Calculated properties

Q: What does LAK give for ScTiRu6B in F-43m (remark: doubtful: it includes the strain energy of another functional's geometry)?
A: The ΔE_mix vs. Fm-3m Sc2Ru6B and Fm-3m Ti2Ru6B is 10.11 meV/atom.